First-principles data

r2SCAN gives zinc replacing nickel at a Σ9 (221)/[1-10] symmetrical tilt grain boundary in NiAl with the CsCl structure (solute coverage of 1.35 nm⁻²) (remark: a lower structure may exist) a minimum Zn-Ni distance of 2.39 angstrom, a minimum Zn-Al distance of 2.48 angstrom, a Bader charge of the Zn solute of -0.91 e and a Δδ_n (normal expansion, relative to clean GB) of 0.05 angstrom.